We ran PBE on CuMnSb (I-4m2) ([001] axis strained uniaxially by +2%) and found that its average DOS within approximately ±0.4 eV of the Fermi level is 0.393 states/eV per atom and its maximum spin magnetic moment on a single atom is 3.749 μ_B. Experiment gives unstrained CuMnSb (cubic, F-43m) an ordered moment of 3.9 μB (for Mn, 4.2 K).

We ran revTPSS on CoFe2O4 (Fd-3m) (under 5 GPa pressure) and found that its average DOS within approximately ±0.4 eV of the Fermi level is 0.569 states/eV per atom, its near-E_F spin polarization is -96.85 % and its maximum spin magnetic moment on a single atom is 2.357 μ_B.

We ran PBEsol on Cr5FeSe3Te3 (P3m1) (-0.5% biaxial strain in the (0001) plane) and found that its average DOS within approximately ±0.4 eV of the Fermi level is 0.743 states/eV per atom, its near-E_F spin polarization is 20.77 %, its maximum spin magnetic moment on a single atom is 3.191 μ_B, its total energy per atom referenced to zero strain is 0.391 meV atom⁻¹ and its average of the two in-plane principal stresses (tension taken as positive) is -0.586 GPa.

When W2MoReS8 (P3m1) (at 8 GPa) is calculated with PBE, the average DOS within approximately ±0.4 eV of the Fermi level is 0.231 states/eV per atom.

When Au4BeSe6 (R-3m) is calculated with PBE, the average DOS within approximately ±0.4 eV of the Fermi level is 0.342 states/eV per atom.

We ran r2SCAN on BeInN (Cmce) and found that its average DOS within approximately ±0.4 eV of the Fermi level is 0.091 states/eV per atom.

We ran r²SCAN+rVV10 on Ge2Si5C5 (P3m1) and found that its average DOS within approximately ±0.4 eV of the Fermi level is 0.197 states/eV per atom.

When CoFe3Ni8 (P2/m) (uniaxial ε_[001] = +2.25%, ε_⊥ = 0) is calculated with PBE, the average DOS within approximately ±0.4 eV of the Fermi level is 0.836 states/eV per atom, the near-E_F spin polarization is -56.93 %, the maximum spin magnetic moment on a single atom is 2.923 μ_B, the total energy per atom referenced to zero strain is 5.415 meV atom⁻¹ and the uniaxial stress (tension positive) is 6.647 GPa.

When MnNPV (Cc) (-1.6% isotropic strain within the (001) plane) is calculated with PBEsol (remark: doubtful: the average over energy may be far from the value at the Fermi level itself, and can even change the other way), the average DOS within approximately ±0.4 eV of the Fermi level is 0.760 states/eV per atom.

We ran r2SCAN on BLaPt2 (P6222) and found that its average DOS within approximately ±0.4 eV of the Fermi level is 0.298 states/eV per atom.

When BaSr2Ru3O9 (P4/mmm) is calculated with optB88-vdW, the average DOS within approximately ±0.4 eV of the Fermi level is 0.621 states/eV per atom, the near-E_F spin polarization is -1.48 % and the maximum spin magnetic moment on a single atom is 1.233 μ_B.

We ran r2SCAN on Mo2Te8TiW (Pmm2) and found that its average DOS within approximately ±0.4 eV of the Fermi level is 0.386 states/eV per atom.

When CSi11 (C222) is calculated with r2SCAN, the average DOS within approximately ±0.4 eV of the Fermi level is 0.322 states/eV per atom.

We ran LDA on S8Ti2VW (Cmm2) (+1.2% isotropic strain within the (001) plane) and found that its average DOS within approximately ±0.4 eV of the Fermi level is 0.620 states/eV per atom, its total energy per atom referenced to zero strain is 3.558 meV atom⁻¹ and its average of the two in-plane principal stresses (tension taken as positive) is 2.588 GPa.

We ran RPBE on Fe4Sb12Sr (Im-3) (remark: doubtful) and found that its average DOS within approximately ±0.4 eV of the Fermi level is 0.505 states/eV per atom and its near-E_F spin polarization is -72.32 %.

We ran WC on CoNi3Si8 (Cmmm) (+1% isotropic strain within the (001) plane) and found that its average DOS within approximately ±0.4 eV of the Fermi level is 0.211 states/eV per atom, its total energy per atom referenced to zero strain is 2.501 meV atom⁻¹ and its average of the two in-plane principal stresses (tension taken as positive) is 2.990 GPa.

When O4TaTi (Pmn21) (in the TiVO4 lattice) is calculated with vdW-DF (remark: doubtful), the average DOS within approximately ±0.4 eV of the Fermi level is 0.424 states/eV per atom and the near-E_F spin polarization is 32.72 %.

We ran PBEsol on AuFeTe2 (Cm) and found that its average DOS within approximately ±0.4 eV of the Fermi level is 0.911 states/eV per atom and its maximum spin magnetic moment on a single atom is 2.731 μ_B.

We ran PBE on AgBiMg2O4 (Pmc21) and found that its average DOS within approximately ±0.4 eV of the Fermi level is 0.273 states/eV per atom.

When N6Ta3VW2 (Pmm2) (-1.5% isotropic strain within the (001) plane) is calculated with PBEsol, the average DOS within approximately ±0.4 eV of the Fermi level is 0.333 states/eV per atom, the total energy per atom referenced to zero strain is 12.57 meV atom⁻¹ and the average of the two in-plane principal stresses (tension taken as positive) is -13.22 GPa.

When CHfNZr (Pmm2) is calculated with PBE, the average DOS within approximately ±0.4 eV of the Fermi level is 0.355 states/eV per atom.

When PtSe2Te2Ti (P3m1) is calculated with r2SCAN (remark: doubtful: the average over energy may be far from the value at the Fermi level itself, and can even change the other way), the average DOS within approximately ±0.4 eV of the Fermi level is 0.345 states/eV per atom.

When Ag9AuIn2 (P4/mmm) (+2.4% isotropic strain within the (100) plane) is calculated with PBEsol, the average DOS within approximately ±0.4 eV of the Fermi level is 0.266 states/eV per atom and the average of the two in-plane principal stresses (tension taken as positive) is 1.816 GPa.

We ran PBE on Co3Ni2Si10 (C2/m) (applied [100]–[010] shear of +6.75%) and found that its average DOS within approximately ±0.4 eV of the Fermi level is 0.204 states/eV per atom.